MgLa₂SiO₆ [I4/m, #87], biaxial ε_∥ = -2.4%, (001) plane by mBEEF → theoretical E_g^dir 4.129 eV
TiNbCu₃Al₃ [P4mm, #99] by DFT (r2SCAN) → phonon-limited in-plane resistivity ρ_ab at room temperature 60.60 μΩ-cm, c-axis ρ_e-ph at room temperature 80.29 μΩ-cm, electron-phonon mass enhancement parameter λ 0.658, electron mean free path (EMFP) at room temperature 2.623 nm